Calculated properties

## TiZrP₂Cl₂, Ga on the Ti site in a sheet, 1/6 substitution
MACE-MPA-0 (machine-learned potential) results
substitution energy: 0.78 eV

## InGa2N3 (P3m1), Ge substituting for Ga (site 3 of 4), 1 in 12
PET-OMat-S (machine-learned potential) results
substitution energy: 0.99 eV

## ZnCd₂MgS₂O₂ (Amm2, No. 38), Cl on the S site (next to 2 Zn), 1/8 substitution
PBE results
substitution energy: 0.21 eV

## ZrCd₂O₄ (I4₁/amd, No. 141), N on the O site, 1/16 substitution
MACE-MPA-0 (machine-learned potential) results
substitution energy: 4.16 eV

## L12 AlCu3 (Pm-3m), Sn substituting for Cu, 1 in 24
PBEsol results
remark: doubtful: it includes the strain energy of another functional's geometry
substitution energy: 1.14 eV

## Li2Si2O5 (P2), B substituting for Si, 1 in 8
r²SCAN results
remark: doubtful: it includes the strain energy of another functional's geometry
substitution energy: 3.97 eV

## TiZrCN (P4mm), Cl substituting for C (next to 5 Ti and 1 Zr), 1 in 8
r²SCAN results
substitution energy: 0.99 eV

## Y2Sc3N5 (Immm), C substituting for N (next to 4 Sc and 2 Y), 1 in 15
SevenNet-0 (machine-learned potential) results
substitution energy: 3.18 eV